According to PBEsol+SOC, Dy_Lu in scheelite lutetium orthovanadate (12.5% Dy substitution) has a net spin magnetic moment per cell of 4.911 Bohr magnetons, a maximum spin magnetic moment on a single atom of 4.772 Bohr magnetons and a max. abs. orbital moment on a single atom of 2.578 Bohr magnetons. According to GAM, a (1 0 0)-oriented surface of AlNi7 [#139] (8.7 Å thin film) has a N(E) within ~0.2 eV of E_F of 1.522 states/eV per atom, a spin polarization ratio near the Fermi energy of -76.61 % and a maximum spin magnetic moment on a single atom of 0.737 Bohr magnetons. At the GGA-PBEsol level, a (1 0 0)-oriented surface of Ge4SiSn [#119] (hydrogen-terminated film, 4.1 Å thick) shows an electron affinity χ of 3.35 eV. According to r²SCAN, Ag_Si in gamma-nickel orthosilicate (1/4 substitution) has an average distance from the dopant site to its 4 nearest neighbors of 2.110 angstrom and a relative change in volume per atom of 4.272 %. At the r2SCAN+SOC level, V_Pd[0] in BiMg2Pd [#123] (32 atoms per supercell, pure elements as reference) (remark: doubtful: it includes the strain energy of another functional's geometry) shows a defect formation energy of 1.46 eV. According to GGA-PBEsol, V_Si[0] (site 6 of 6) in C2Ge5Si9 [#25] (32 atoms per supercell, pure elements as reference) has a defect formation energy of 2.56 eV. At the v2-sregTM level, a (10-10)-oriented surface of AlNi3Ta2 [#194] (12.6 Å thin film) shows a N(E) within ~0.2 eV of E_F of 1.301 states/eV per atom. According to GGA-PBEsol, a (001) film of YMnGe (about 14 Å thick (on the ordered crystal's own axes), with Mg for the outermost Y) has an average nearest-neighbor distance of 2.598 angstrom, an out-of-plane distance between the outermost atoms of 11.05 angstrom and a nearest-neighbour separation between a substitutional atom and the host film of 2.778 angstrom. At the TM level, Cs_Rb[0] (site 1 of 3) in Cd2CsRb3Sn2 [#6] (32 atoms per supercell, pure elements as reference) (remark: doubtful: it includes the strain energy of another functional's geometry) shows a defect formation energy of -0.06 eV. According to r2SCAN-L, Au2Yb [#139] has a N(E) within ~0.4 eV of E_F of 0.304 states/eV per atom. At the BEEF-vdW level, a (0 1 0)-oriented surface of Hf2N2O [#11] (5.1 Å thin film) shows an ionization energy of 4.23 eV. According to HSE, Ru substituting for As in InAsS4 [I-4] (1 in 5) (remark: doubtful: it includes the strain energy of another functional's geometry) has a substitution energy of 0.72 eV.